Computed values

Fr₂InCmCl₆ in Fm3̄m, compare: mixture by RPBE against the same mixture relaxed again -> energy above the competing-phase mixture (RPBE) -45 meV atom⁻¹